Calculated properties

a shorted capacitor of wurtzite Ga0.67Sc0.33N (0001) between N-ended NbN(111) electrodes, 8 cation planes thick, ordered alloy with zigzag chains of the rarer cation, rock-salt NbN strained to fit the film, abrupt single-domain model by RPBE on r²SCAN+rVV10 geometries (remark: not checked against measurements; the electrode is strained by up to 6.2%; an electrode reconstructed) => out-of-plane E-field in the film (negative if depolarizing) -2.9 MV/cm
*SiCl₂N(CH₃)₂ → *SiClN(CH₃)₂ + *Cl on NiSi₂(111) (Si-terminated) by harmonic transition-state theory on optB88-vdW//rev-vdW-DF2 (remark: the same calculation in rev-vdW-DF2 missed its lab check on barriers) => 200 °C forward rate constant, log10(k/s⁻¹) 4.1, 300 °C forward rate constant, log10(k/s⁻¹) 5.3, 400 °C forward rate constant, log10(k/s⁻¹) 6.2, lg(k_rev/s⁻¹) at 300 °C, site-normalised, unit coverages 4.2
the reaction BHCl2* → BCl2* + H* on Rh(111) by optB88-vdW//rev-vdW-DF2 (remark: not checked against measurements) => ΔEr (each adsorbed species calculated separately) -0.27 eV
Janus MoSSe homobilayer with atomic sequence S-Mo-Se-Se-Mo-S and stacking sequence AbA BcB from bottom to top, sites lettered from the bottom, anions in capitals, in an applied vertical field D/ε0, positive upward, atoms held fixed, steps are vacuum above minus below, without the applied field's own drop by LDA (remark: not checked against measurements) => potential step at an applied field of 2 V/nm 2110.2 mV
sinoite (disilicon dinitride oxide), Cr substituting for Si by DD-RSH-CAM (remark: this method missed its lab check on levels) => emission linewidth at room temperature for electron capture by the 0 charge state 0.93 eV
Si(111) covered with adsorbed hydrogen, reaction Si3H8(g) + H* → Si2H5* + SiH4(g) (exchange with a surface group; the molecule's Si atom gives one of its own H atoms to the leaving group, and takes the surface's) at a surface Si atom, 1.15 nm² cell by HSE06-D3(BJ)//r²SCAN+rVV10 (remark: not checked against measurements; the saddle covers only part of the step) => E(TS) − E(adsorbed reactants) 1.66 eV, transition state energy ETS referenced to the non-interacting reactants 1.19 eV, activation barrier for the reverse reaction, starting from the adsorbed products 1.98 eV, overall energy barrier including desorption (largest rise from any state to a subsequent one) 1.66 eV
SiO₂(101) (α-cristobalite) with a surface hydroxyl density of 4.9 nm⁻² in the form of single silanols, etch step (*NH)(*O)2SiF + H(g) → (*O)2SiHF + *NH• (H• breaking the Si-N back bond, from the Si side; NH in place of one of the site's O neighbours), 1.63 nm² cell by r²SCAN+rVV10 (remark: the saddle may be that of another motion) => zero-point energy correction to the activation barrier, relative to the adsorbed state 0.13 eV, difference in zero-point vibrational energy between the transition state and the separated reactants 0.16 eV
reaction NiI* → Ni* + I* on Ni-terminated δ-Ni2Si(100) (axes b < a < c) by harmonic transition-state theory on RPBE//rev-vdW-DF2 (remark: no saddle was found on the path) => 200 °C forward rate constant, log10(k/s⁻¹) 6.1, 300 °C forward rate constant, log10(k/s⁻¹) 7.5, 400 °C forward rate constant, log10(k/s⁻¹) 8.4, lg(k_rev/s⁻¹) at 300 °C, site-normalised, unit coverages 9.2
InGaZnO₄ (amorphous, low density, 5.24 g/cm³), Zn atom (bonded to 4 O; 2.40 Å from the defect) at interstitial H (charge +1; as a hydroxyl; nearest metals Zn at 2.4 Å, In at 2.6 Å, Zn at 2.6 Å, Zn at 2.8 Å and In at 2.9 Å) by r²SCAN (remark: such values missed their lab check; a learned potential made the glass) => ⁶⁷Zn quadrupolar coupling constant C_Q -27.9 MHz, asymmetry ηQ of the quadrupole coupling tensor 0.47
amorphous In-Ga-Zn oxide (In:Ga:Zn = 2:1:1), Ga atom (bonded to 5 O; 2.73 Å from the defect) at interstitial H (charge +1; as a hydroxyl; nearest metals Zn at 2.5 Å, Ga at 2.5 Å, In at 2.6 Å, Ga at 2.7 Å and In at 2.8 Å) by r²SCAN (remark: such values missed their lab check; a learned potential made the glass) => gallium-71 quadrupolar coupling C_Q 18.2 MHz, asymmetry ηQ of the quadrupole coupling tensor 0.53
hexagonal Re₃N (P6̄m2), (11-20) top surface, current in that plane and perpendicular to [1-100], single crystal with fully diffuse surfaces by r²SCAN + a Boltzmann size-effect model (remark: not checked against measurements; its bulk resistivity comes from a calculation that missed its lab check) => thin-film resistivity at 295 K and 5 nm thickness 13.7 uOhm cm, thin-film resistivity at 295 K and 10 nm thickness 12.2 uOhm cm, thin-film resistivity at 295 K and 20 nm thickness 11.5 uOhm cm
bare W(110), reaction BuSH → C4H9* + S* + H* (in which further bonds part too; BuSH = butanethiol), 1.13 nm² cell by r²SCAN+rVV10 => partial charge of the reacting W atom at the transition state from Bader analysis 0.24 e, partial charge of the reacting C atom at the transition state from Bader analysis -0.22 e, partial charge of the reacting S atom at the transition state from Bader analysis -0.56 e